Computed values

crystal; space group; theory; mean atomic volume [A^3/atom]
NiPtZn10; Imm2; PET-OMat-S (machine-learned potential); 14.1
ordered ReAl0.5Ga0.5Si; P4mm; HSE06 hybrid DFT; 13.4